At the DFT-r2SCAN level, Pd3Cu13 (Amm2) shows a percentage of the positive CTE contribution offset by negative-Grüneisen modes at 300 K (r2SCAN) of 0.00 % and a fully quasi-harmonic mean linear thermal expansivity at T = 300 K computed with r2SCAN of 15.7 10⁻⁶/K.
At the DFT-r2SCAN level, rock-salt lanthanum phosphide shows a percentage of the positive CTE contribution offset by negative-Grüneisen modes at 300 K (r2SCAN) of 0.00 % and a fully quasi-harmonic mean linear thermal expansivity at T = 300 K computed with r2SCAN of 9.2 10⁻⁶/K.
At the DFT-r2SCAN level, triclinic Cs2Li2GeO4 (P-1) shows a percentage of the positive CTE contribution offset by negative-Grüneisen modes at 300 K (r2SCAN) of 0.00 %, a fully quasi-harmonic mean linear thermal expansivity at T = 300 K computed with r2SCAN of 20.1 10⁻⁶/K and a Young's modulus times the square of the r2SCAN mean linear thermal expansion coefficient at 300 K of 17.4 J/(m³ K²).
At the DFT-r2SCAN level, NaScHfO4 (Pmc21) shows a percentage of the positive CTE contribution offset by negative-Grüneisen modes at 300 K (r2SCAN) of 0.00 % and a fully quasi-harmonic mean linear thermal expansivity at T = 300 K computed with r2SCAN of 10.2 10⁻⁶/K.
At the DFT-r2SCAN level, rhombohedral Ca3MoO6 (R-3) shows a percentage of the positive CTE contribution offset by negative-Grüneisen modes at 300 K (r2SCAN) of 3 % and a fully quasi-harmonic mean linear thermal expansivity at T = 300 K computed with r2SCAN of 8.6 10⁻⁶/K.
According to DFT-r2SCAN, orthorhombic CaO3 (Aea2) has a percentage of the positive CTE contribution offset by negative-Grüneisen modes at 300 K (r2SCAN) of 2 %, a fully quasi-harmonic mean linear thermal expansivity at T = 300 K computed with r2SCAN of 14.0 10⁻⁶/K and a Young's modulus times the square of the r2SCAN mean linear thermal expansion coefficient at 300 K of 13.5 J/(m³ K²).
According to DFT-r2SCAN, GdAgSn (P63mc) has a percentage of the positive CTE contribution offset by negative-Grüneisen modes at 300 K (r2SCAN) of 0.00 %, a fully quasi-harmonic mean linear thermal expansivity at T = 300 K computed with r2SCAN of 14.3 10⁻⁶/K and a Young's modulus times the square of the r2SCAN mean linear thermal expansion coefficient at 300 K of 19.6 J/(m³ K²).
At the DFT-r2SCAN level, orthorhombic Y2Ni2Al (Immm) shows a percentage of the positive CTE contribution offset by negative-Grüneisen modes at 300 K (r2SCAN) of 0.00 % and a fully quasi-harmonic mean linear thermal expansivity at T = 300 K computed with r2SCAN of 13.4 10⁻⁶/K.
According to DFT-r2SCAN, MgCoNi (Amm2) has a percentage of the positive CTE contribution offset by negative-Grüneisen modes at 300 K (r2SCAN) of 0.00 %, a fully quasi-harmonic mean linear thermal expansivity at T = 300 K computed with r2SCAN of 13.5 10⁻⁶/K and a thermal stress coefficient on Si (CTE from r2SCAN) of 2.27 MPa/K.
At the DFT-r2SCAN level, cubic Pt2Sc2O7 (Fd-3m) shows a percentage of the positive CTE contribution offset by negative-Grüneisen modes at 300 K (r2SCAN) of 0.00 %, a fully quasi-harmonic mean linear thermal expansivity at T = 300 K computed with r2SCAN of 7.6 10⁻⁶/K, a largest principal thermal expansion coefficient at 300 K calculated with r2SCAN of 7.3 10⁻⁶/K, a minimum principal CTE α_min at 300 K (r2SCAN) of 7.3 10⁻⁶/K and a r2SCAN linear CTE along the least expanding axis at 300 K of 7.3 10⁻⁶/K.
According to DFT-r2SCAN, Ruddlesden-Popper barium orthostannate (I4/mmm) has a percentage of the positive CTE contribution offset by negative-Grüneisen modes at 300 K (r2SCAN) of 2 %, a fully quasi-harmonic mean linear thermal expansivity at T = 300 K computed with r2SCAN of 11.0 10⁻⁶/K and an average αK_T from 300 to 1000 K calculated with r²SCAN of 3.64 MPa/K.
According to DFT-r2SCAN, rhombohedral Ti2Al4C5 (R-3m) has a percentage of the positive CTE contribution offset by negative-Grüneisen modes at 300 K (r2SCAN) of 0.00 % and a fully quasi-harmonic mean linear thermal expansivity at T = 300 K computed with r2SCAN of 7.5 10⁻⁶/K.